First-principles data

formula & symmetry & case & functional & remark & ΔE$_{sub}$ [eV] \\
\hline
Hf3Zr2Se7Te3 & P3m1 & I substituting for Se (site 6 of 7), 1 in 21 & MS-B86bl & doubtful: it includes the strain energy of another functional's geometry & 0.85 \\
Sr$_{2}$Au$_{3}$Ga$_{4}$Bi & C222, No. 21 & Pd$_\text{Au}$ (5-fold site), on 1 of 9 sublattice sites & DFT (PBEsol) & - & -0.24 \\
1T-NbS$_{2}$ & P-3m1, No. 164 & Ta$_\text{Nb}$, on 1 of 9 sublattice sites & PET-OMat-S (machine-learned potential) & doubtful: it includes the strain energy of another functional's geometry & -0.24 \\
ordered In$_{0.6}$Ga$_{0.4}$As$_{0.2}$Sb$_{0.8}$ & P1, No. 1 & Si$_\text{In}$ (next to 1 As and 3 Sb), on 1 of 9 sublattice sites & r2SCAN meta-GGA & doubtful & 1.42 \\